DFT results

## monoclinic (P21/c) HfO2 with N on 6.25% of the anion sites and compensating vacancies on 3.12% of the O sites, stress-free, Hf32O58N4 cell
PBEsol results
remark: not checked against measurements
energy referenced to the polar Pca21 structure: -71.0 meV per formula unit

## In-Ga-Zn oxide (amorphous, 3:2:1 metal atomic ratio), Ga atom (bonded to 6 O at 1.94 to 2.06 Å), defect-free, quenched sample 2
LAK on r2SCAN geometries results
remark: such values missed their lab check; a learned potential made the glass
nuclear quadrupole coupling constant C_Q of ⁷¹Ga: 7.1 MHz

## In-Ga-Zn oxide (amorphous, 1:3:2 metal atomic ratio), H atom (neighbours In at 2.25 Å (which has 4 O); nearest O at 2.32 and 2.63 Å) with the most spin in its sphere at interstitial H (charge 0; as H on metal; nearest metals In at 2.2 Å, Ga at 2.7 Å, Ga at 2.9 Å, Zn at 3.0 Å and Zn at 3.0 Å)
HSE06 on r2SCAN geometries results
remark: a learned potential made the glass; this form is never the stable one in HSE06
¹H a<sub>iso</sub>: 1254 MHz
principal ¹H hyperfine coupling constant of least magnitude: 1252 MHz
A<sub>mid</sub>(¹H) (hyperfine principal value of intermediate magnitude): 1253 MHz
largest-magnitude principal value of the ¹H hyperfine tensor: 1256 MHz

## O interstitial in amorphous Ga-Zn-O (Ga:Zn = 5:1), at a site where it rests at charge 0 as a peroxide ion, with O bonded to Ga at 1.94 Å, Ga at 2.27 Å, and O bonded to Ga at 1.92 Å, Zn at 2.25 Å, Ga at 2.32 Å
r2SCAN results
remark: a learned potential made the glass; not checked against measurements, and a related check on crystals missed; a single hole may be bound too weakly; one site in one model
(0/1−) thermodynamic transition level below the conduction band edge: 1.72 eV
(1−/2−) thermodynamic transition level below the conduction band edge: 1.45 eV
(0/1−) thermodynamic transition level above the valence band edge: 0.43 eV
(1−/2−) thermodynamic transition level above the valence band edge: 0.70 eV

## second transition state in the aqueous oxidation of the Ge-Si bond of Ge(GeH3)2(OH)-SiH3 (a cluster model of SiGe) by peracetic acid, 3 further explicit waters, etchant at 1 mol/L, multistep oxidation; at this point: Ge-O forms, Ge-Si breaks and O-O breaks
B3LYP-D4/C-PCM results
distance between the central Ge and the leaving Si: 2.486 Å
imag. freq. (abs. value): 419 cm-1
d(Ge–O) of the forming bond: 2.692 Å
angle θ between the incipient bond and the bond to the leaving group (LG): 41 °

## HfO<sub>2</sub>:Yb (Pca2₁, 18.8% cation-site substitution, 4.69% of O sites vacant for charge balance), stress-free, one quasi-random Hf26Yb6O61 cell, uniform polarization reversal through the tetragonal structure
r2SCAN+rVV10 results
remark: not checked against measurements; the polar phase is strongly distorted; a more distorted form of the stress-free polar phase is lower; the tetragonal structure is distorted; the reversed state isn't stable
barrier toward the tetragonal phase: 19.8 meV per formula unit

## hydrogenated amorphous silicon carbide (SiC:H) with 42% H (modelled as Si40C44H60), reaction Si-CH3 + HCl → Si-Cl + CH4 of one molecule with one Si-CH3 bond, at one 1.87 Å bond picked for a low transition state, with the attacked Si bonded to 1 H and 3 C, and the leaving C to 3 H and 1 Si at angles of 107°, 112° and 114° to the bond
PBE0-D3(BJ) on r2SCAN+rVV10 geometries results
remark: not checked against measurements; the glass is a bond-switching model
energy of the unreacted molecule adjacent to the bond vs. the isolated molecule and guest-free glass: -0.08 eV

## gaseous LuF, name: lutetium monofluoride
ωB97X-D3(BJ) results
Hirshfeld partial charge on lutetium: 0.35 e
Hirshfeld partial charge on fluorine: -0.35 e

## wurtzite AlN with Mg on 8.33% of the cation sites and Hf on 8.33% of the cation sites, stress-free, one quasi-random Al40Mg4Hf4N48 cell
PBEsol results
static dielectric constant perpendicular to c at fixed strain: 8.86
ε<sub>33</sub>^S (static): 11.57

## monoclinic ZrO2 [P21/c], C on O's site next to Si on Zr's site, charge +2, at a 3-fold site of O, C1 symmetry
PBEsol at r2SCAN's lattice results
average C–O bond length over 2 bonds to the defect C: 1.431 Å
average Si–O bond length over 2 bonds to the defect Si: 1.760 Å

## bulk α-PbO2-type (Pbcn) SnO2
PBEsol on r2SCAN+rVV10 geometries results
remark: not checked against measurements
relative energy E<sub>rel</sub> (bulk P42/mnm rutile = 0): 42.4 meV per cation

## monoclinic hafnium dioxide, substitutional Al on the Hf site complexed with substitutional N on the O site, charge -1, spin 1/2, on the O site with 3 Hf at a mean 2.08 Å, about C1 symmetry, nucleus: O with 3 Hf at 2.03 to 2.14 Å, 2.95 Å from the atom with the most spin
PBEsol on HSE06 geometries results
remark: this charge is never the stable one
¹⁷O A<sub>iso</sub>: -4.13 MHz
axial component of the ¹⁷O hyperfine tensor, (A∥ − A<sub>iso</sub>)/2: -4.58 MHz
e²qQ/h for ¹⁷O: -0.58 MHz
local spin population from Voronoi analysis: 0.030 electrons

## single F atom on freestanding pristine 1L h-BN, where it lands
HSE06-D3(BJ) on r2SCAN+rVV10 geometries results
total magnetic moment: 1 μ_B
calculated HOMO–LUMO gap at the Γ point in a periodic sheet of 72 atoms: 0.39 eV

## electron-impact fragmentation of SiH<sub>2</sub>(NCO) gas into the cation SiH(NCO)⁺ and the atomic anion H⁻
CCSD(T)//ωB97X-D3(BJ) results
remark: not checked against measurements
reaction threshold energy from thermochemistry at 0 K: 10.63 eV

## TiCl<sub>2</sub>Br⁺ formation from gas-phase TiCl<sub>3</sub>Br (e⁻ + TiCl<sub>3</sub>Br → TiCl<sub>2</sub>Br⁺ + Cl + 2e⁻)
PBE0-D3(BJ)//ωB97X-D3(BJ) results
remark: not checked against measurements
reaction threshold energy from thermochemistry at 0 K: 12.67 eV

## gaseous pyridine, N atom (bonded to 2 C), isolated molecule
r2SCAN on r2SCAN+rVV10 geometries results
ground-state QTAIM charge of N: -1.27 e
N Bader charge (core-hole state, incl. hole charge): -1.14 e